formula & space group & system & functional & remark & result \\
\hline
tetragonal CaMoO8SrW & I-4, No. 82 & +2% biaxial strain in the (001) plane & PET-MAD-S 1.6 (machine-learned potential) & - & energy difference ΔE with respect to the unstrained lattice 5.074 meV/atom; average in-plane stress (σxx + σyy)/2 (tensile > 0) 2.828 GPa \\
monoclinic HNaO & P21/m, No. 11 & -1.5% uniaxial strain along [010] & PBEsol & - & energy difference ΔE with respect to the unstrained lattice 0.666 meV/atom; axial stress under uniaxial loading (tensile positive) -1.313 GPa \\
monoclinic ScInAlN3 (scandium indium aluminum nitride) & Cm, No. 8 & -3.6% biaxial strain in the (001) plane, other dimensions held & PBEsol & - & energy difference ΔE with respect to the unstrained lattice 44.37 meV/atom; average in-plane stress (σxx + σyy)/2 (tensile > 0) -15.84 GPa \\
MgZnSn2O6 & R3 & -1% biaxial strain in the (0001) plane & rigid-ion Morse (force field) & - & energy difference ΔE with respect to the unstrained lattice 2.484 meV/atom; average in-plane stress (σxx + σyy)/2 (tensile > 0) -3.551 GPa \\
monoclinic K2TaNbO6 (potassium tantalum niobium oxide) & Pm, No. 6 & +4.5% uniaxial strain along [001] & PBEsol & - & energy difference ΔE with respect to the unstrained lattice 8.487 meV/atom; axial stress under uniaxial loading (tensile positive) 4.195 GPa \\
rhombohedral Cd5SSe2Te2 & R3m, No. 160 & -3% biaxial strain in the (0001) plane & PET-OMat-S (machine-learned potential) & - & energy difference ΔE with respect to the unstrained lattice 13.17 meV/atom; average in-plane stress (σxx + σyy)/2 (tensile > 0) -2.299 GPa \\
InGa2N3 & Cm & +3% biaxial strain in the (001) plane & PET-OMat-S (machine-learned potential) & - & energy difference ΔE with respect to the unstrained lattice 21.57 meV/atom; average in-plane stress (σxx + σyy)/2 (tensile > 0) 8.345 GPa \\
monoclinic Pt5Se4 (platinum selenide) & P21/c, No. 14 & -4.5% biaxial strain in the (001) plane & PET-OMat-S (machine-learned potential) & - & energy difference ΔE with respect to the unstrained lattice 55.12 meV/atom; average in-plane stress (σxx + σyy)/2 (tensile > 0) -10.74 GPa \\
hexagonal ScMn6Sn3Si3 (scandium manganese tin silicide) & P-6m2, No. 187 & +1.2% biaxial strain in the (0001) plane & PET-OMat-S (machine-learned potential) & - & energy difference ΔE with respect to the unstrained lattice 3.514 meV/atom; average in-plane stress (σxx + σyy)/2 (tensile > 0) 3.048 GPa \\
tetragonal SrPbTi2O6 (strontium lead titanium oxide) & I4mm, No. 107 & -1.5% uniaxial strain along [100] & PET-MAD-S 1.6+D3(BJ) (machine-learned potential) & - & energy difference ΔE with respect to the unstrained lattice 2.115 meV/atom; axial stress under uniaxial loading (tensile positive) -3.767 GPa \\
tetragonal CdZnS2 (cadmium zinc sulfide) & P-4m2, No. 115 & -3% uniaxial strain along [100] & MACE-MPA-0 (machine-learned potential) & - & energy difference ΔE with respect to the unstrained lattice 4.436 meV/atom; axial stress under uniaxial loading (tensile positive) -2.064 GPa \\
cubic S2Ti & Fd-3m, No. 227 & +2.25% biaxial strain in the (001) plane & PBE & - & energy difference ΔE with respect to the unstrained lattice 4.187 meV/atom; average in-plane stress (σxx + σyy)/2 (tensile > 0) 1.600 GPa \\
monoclinic TaNb2VO10 (tantalum niobium vanadium oxide) & Pm, No. 6 & -0.75% biaxial strain in the (001) plane & PBEsol & - & energy difference ΔE with respect to the unstrained lattice 1.347 meV/atom; average in-plane stress (σxx + σyy)/2 (tensile > 0) -1.926 GPa \\
VTe2 (vanadium telluride) & - & nanosheet, +2% biaxial strain in its plane & PBEsol & doubtful & energy difference ΔE with respect to the unstrained lattice 4.813 meV/atom \\
rhombohedral NiS & - & +2% biaxial strain in the (0001) plane & PET-MAD-S 1.6 (machine-learned potential) & - & energy difference ΔE with respect to the unstrained lattice 6.799 meV/atom; average in-plane stress (σxx + σyy)/2 (tensile > 0) 3.744 GPa \\
moissanite-6H (CSi) & - & +2.4% biaxial strain in the (11-20) plane & PET-OMat-S (machine-learned potential) & - & energy difference ΔE with respect to the unstrained lattice 19.05 meV/atom; average in-plane stress (σxx + σyy)/2 (tensile > 0) 11.69 GPa \\
tetragonal K2MgH4 (potassium magnesium hydride) & I4/mmm, No. 139 & +1.2% biaxial strain in the (001) plane & PBEsol & - & energy difference ΔE with respect to the unstrained lattice 0.782 meV/atom; average in-plane stress (σxx + σyy)/2 (tensile > 0) 0.667 GPa \\
Ti3NbN4 & P4/mmm & +2.4% uniaxial strain along [110] & SevenNet-l3i5 (machine-learned potential) & - & energy difference ΔE with respect to the unstrained lattice 6.845 meV/atom; axial stress under uniaxial loading (tensile positive) 8.837 GPa \\
monoclinic RhCo3 intermetallic & P21/m, No. 11 & -4.5% biaxial strain in the (100) plane & LDA & doubtful & energy difference ΔE with respect to the unstrained lattice 64.61 meV/atom \\
monoclinic Co4HfZrSi4 (cobalt hafnium zirconium silicide) & C2/m, No. 12 & -1% uniaxial strain along [100] & SevenNet-0 (machine-learned potential) & - & energy difference ΔE with respect to the unstrained lattice 0.663 meV/atom; axial stress under uniaxial loading (tensile positive) -1.578 GPa \\
Mo2S3Se & P3m1 & +3% biaxial strain in the (0001) plane & PET-OMAD-S+D3(BJ) (machine-learned potential) & - & energy difference ΔE with respect to the unstrained lattice 24.87 meV/atom; average in-plane stress (σxx + σyy)/2 (tensile > 0) 7.585 GPa \\
tetragonal SeTeZn2 & P-4m2, No. 115 & +1% biaxial strain in the (100) plane, other dimensions held & Stillinger-Weber (force field) & - & energy difference ΔE with respect to the unstrained lattice 2.650 meV/atom; average in-plane stress (σxx + σyy)/2 (tensile > 0) 1.614 GPa \\
tetragonal Na2MnCoAs2 (sodium manganese cobalt arsenide) & P-4m2, No. 115 & -1.6% biaxial strain in the (110) plane & MACE-MPA-0 (machine-learned potential) & - & energy difference ΔE with respect to the unstrained lattice 2.210 meV/atom; average in-plane stress (σxx + σyy)/2 (tensile > 0) -1.266 GPa \\
trigonal MgZnTe2 (magnesium zinc telluride) & P3m1, No. 156 & +0.8% biaxial strain in the (0001) plane & PBEsol & - & energy difference ΔE with respect to the unstrained lattice 0.879 meV/atom; average in-plane stress (σxx + σyy)/2 (tensile > 0) 0.600 GPa \\
Nb2S2TeSe & R3m & -0.75% biaxial strain in the (0001) plane & LDA & doubtful: it includes the strain energy of another functional's geometry & energy difference ΔE with respect to the unstrained lattice 0.605 meV/atom \\
InGaAlN3 & Cm & -1.5% biaxial strain in the (001) plane, other dimensions held & PBEsol & - & energy difference ΔE with respect to the unstrained lattice 7.304 meV/atom; average in-plane stress (σxx + σyy)/2 (tensile > 0) -6.315 GPa \\
rhombohedral LaAlO3 & R-3c & +2.25% uniaxial strain along [11-20] & PBEsol & - & energy difference ΔE with respect to the unstrained lattice 4.437 meV/atom; axial stress under uniaxial loading (tensile positive) 6.343 GPa \\
monoclinic Fe2CoNiB4 (iron cobalt nickel boride) & Pm, No. 6 & -1% biaxial strain in the (001) plane & PET-OMat-S (machine-learned potential) & - & energy difference ΔE with respect to the unstrained lattice 2.035 meV/atom; average in-plane stress (σxx + σyy)/2 (tensile > 0) -4.168 GPa \\
zinc-blende GaN & F-43m, No. 216 & +1% biaxial strain in the (110) plane & PET-OMAD-S (machine-learned potential) & - & energy difference ΔE with respect to the unstrained lattice 2.650 meV/atom; average in-plane stress (σxx + σyy)/2 (tensile > 0) 3.706 GPa \\
tetragonal Cd2ZnS3 (cadmium zinc sulfide) & I-4m2, No. 119 & +3% biaxial strain in the (001) plane & PBE & - & energy difference ΔE with respect to the unstrained lattice 7.095 meV/atom; average in-plane stress (σxx + σyy)/2 (tensile > 0) 1.617 GPa \\
L12 Au3Pt & - & +1% uniaxial strain along [111], other dimensions held & EAM (force field) & - & energy difference ΔE with respect to the unstrained lattice 1.361 meV/atom; axial stress under uniaxial loading (tensile positive) 2.491 GPa \\
Ga5AlN6 & P3m1 & +0.5% uniaxial strain along [11-20] & MACE-MPA-0 (machine-learned potential) & - & energy difference ΔE with respect to the unstrained lattice 0.242 meV/atom; axial stress under uniaxial loading (tensile positive) 1.347 GPa \\